First-principles data

- In4GaSb4As [Imm2]: LDA E_mix (ref. In₄GaAs₅ and In₄GaSb₅, both Imm2) 18.46 meV per atom
- In4GaSb3As2 [Cm]: r2SCAN E_mix (ref. In₄GaAs₅ and In₄GaSb₅, both Imm2) 24.84 meV per atom